monoclinic HfO2 [P21/c], N on O's site next to Y on Hf's site, charge -1, spin 1/2, on the O site with 4 Hf at a mean 2.20 Å, about C1 symmetry, nucleus: Hf with 6 O at 2.06 to 2.24 Å and 1 N at 2.22 Å, 2.22 Å from the atom with the most spin
functional: r2SCAN on HSE06 geometries
remark: this charge is never the stable one; the isotropic part lacks core polarization
Hf-177 isotropic HFCC: -20.6 MHz
¹⁷⁷Hf anisotropic hyperfine parameter b (A∥ = a + 2b): -1.03 MHz